{"compound": "clean Si-Co-Si trilayer-terminated CoSi2(111)", "method": "r2SCAN ΔSCF on r2SCAN+rVV10 geometries", "remark": "its lab check passed, but had no case like this; its calibration, in a metal, may not carry over", "bulk Co 2p3/2 BE (interior line, vs. EF, calibrated to one measured peak) [eV]": 778.54}
{"compound": "bare (0001)-oriented cobalt surface", "system": "surface Co atom (bonded to 9 Co, and to O of the adsorbate; 0.1 Å above the adsorbate-free surface's top heavy atom; one of 4 alike) beside intact adsorbed MoO2Cl2, adsorbate coverage of 1.19 per nm²", "method": "r2SCAN ΔSCF on r2SCAN+rVV10 geometries", "remark": "its lab check passed, but had no case like this; partly dissociated, with a bond stretched by over 18%; its calibration, in a metal, may not carry over; at best metastable, as a reacted form is lower; about the mean of a spin-split line", "Co 2p3/2 BE (vs. EF, one-point calibration to experiment) [eV]": 778.32}